NaLi2Ac3Sb3H3 in R3 by MACE-MPA-0 (machine-learned potential) => shear modulus (Hill average) 37.26 GPa, Young's modulus (Hill average) 93.28 GPa, highest zone-centre vibration of the computed cell 781.6 cm⁻¹, energy of mixing from LiAcSbH and NaAcSbH in the P3m1 structure -1.688 meV/atom, Poisson's ratio (Hill average) 0.252, longitudinal speed of sound in a polycrystal 4.031 km/s
tetragonal LaNi2P2 in #139, keeping the ZrNi2P2 lattice by WC => calculated band gap 0.00 eV
W2Nb2S4Te3Se in Pm by rVV10 (remark: doubtful: the cell and its end members may not have kept one structure) => energy of mixing from WNbS2Se2 and WNbS2Te2 in the R3m structure -2.977 meV/atom
rhombohedral Cs3WO3F3 in #146 by HSE06 hybrid DFT => calculated smallest direct gap 6.234 eV
monoclinic ordered Sr3As1.5P0.5 in #8 by r2SCAN meta-GGA (remark: doubtful: it relaxed to a cell whose proportions differ from the given one's by over 8%) => energy of formation -1.31 eV per atom
orthorhombic Ag2PdS2 in #36 by r2SCAN meta-GGA (remark: doubtful) => hole mass (harmonic mean over directions) 0.865 m_e
cubic Ge3TaC in #221 by r2SCAN+SOC => density of states within about 0.4 eV of the Fermi level 0.693 states/eV per atom
rhombohedral Mg6BeSe3Te4 in #160 by PET-MAD-S 1.6 (machine-learned potential) => bulk modulus 42 GPa
monoclinic InCuSb2 in #10, keeping the InAuSb2 lattice by DFT (PBEsol) => calculated band gap 0.00 eV
trigonal Cd4Zn2Se5Te in #156, 2 GPa by PET-OMat-S (machine-learned potential) (remark: without LO-TO splitting) => top optical phonon 217 cm⁻¹
rhombohedral Pb3Mg2S5 in #166, keeping the Pb3Cd2S5 lattice by rev-vdW-DF2 => calculated band gap 0.78 eV
cubic Ti4O in #221 by r2SCAN meta-GGA => resistivity at 300 K 28.5 μΩ cm
trigonal LiNi2Au9 in #164, keeping the LiPd2Au9 lattice by HSE06 hybrid DFT (remark: doubtful: the average over energy may be far from the value at the Fermi level itself, and can even change the other way) => density of states within about 0.4 eV of the Fermi level 0.345 states/eV per atom
rhombohedral Sr2AuP in #166 by DFT (PBEsol) => mean electron mass 0.21 electron masses
tetragonal Cu2AlGaSe4 in #82 by r2SCAN meta-GGA => volume 21.7 Å³ per atom
orthorhombic RuOI2 in #71 by rVV10 => density of states within about 0.2 eV of the Fermi level 0.514 states/eV per atom, mean Fermi velocity 4.984 10⁵ m/s
trigonal LiYS2 in #156 by r2SCAN meta-GGA (remark: doubtful) => mean electron mass 0.89 electron masses
triclinic Zr3CuAu2Ga3Sn3 in #2, (010) in-plane biaxial strain of -1% by DFT (PBEsol) => lowest optical phonon at the zone centre (negative if imaginary) 37.24 cm⁻¹
monoclinic BaHfAs2O8 in #12 by DFT-LDA => calculated band gap 4.11 eV
CaInVF6 in P312, -2.25% uniaxial strain along [0001] by HSE06 hybrid DFT => volume 18.2 Å³ per atom
RbK3Na2As2 in P3m1, -3% uniaxial strain along [11-20], other dimensions held by HSE06 hybrid DFT => calculated smallest direct gap 0.703 eV, energy relative to the unstrained cell 3.484 meV/atom, uniaxial stress, positive in tension -1.150 GPa
tetragonal ordered Mg0.75Zn0.25O in #123, uniaxial [100] strain of -3% by TM => energy relative to the unstrained cell 8.381 meV/atom, uniaxial stress, positive in tension -9.358 GPa
trigonal Pt2Ga2Al in #164, keeping the Ni2Ga2Al lattice by DFT (PBEsol) => resistivity from phonons at 300 K (in the basal plane) 4.616 μΩ cm, resistivity from phonons at 300 K (along c) 6.471 μΩ cm, electron-phonon coupling constant λ 0.171, electrons' mean free path at 300 K 29.80 nm
monoclinic iridium pernitride (IrN2) in #14, uniaxial [100] strain of -0.75% by mBJ => calculated band gap 0.71 eV